hexagonal Ta₅N₆ [#193], Ga at the Ta position (Ga_{Ta}), lowest-energy inequivalent site; optB86b-vdW on r²SCAN geometries (remark: not checked against measurements); Ga impurity formation energy, referenced to bulk Ga and bulk Ta: 2.13 eV
cubic HfC [#225], Si at the C position (Si_{C}), rich limits from the elemental reference phases or the onset of spontaneous vacancy formation, neglecting secondary compound phases; optB86b-vdW on r²SCAN geometries (remark: not checked against measurements); Si impurity formation energy in the Hf-rich limit, referenced to bulk Si: 1.74 eV; Si impurity formation energy in the C-rich limit, referenced to bulk Si: 3.16 eV
interstitially incorporated Rh in amorphous La₂Si₂O₇, for q = 0, averaged over cells with only the lowest-energy site of each counted; HSE06 on r²SCAN geometries (remark: not checked against measurements; a learned potential made the glass); solution energy referenced to the isolated Rh atom: -2.28 eV
cubic NiSi₂ [#225], In at the Si position (In_{Si}); DFT-r2SCAN (remark: not checked against measurements); In impurity formation energy, referenced to bulk In and bulk Si: 0.79 eV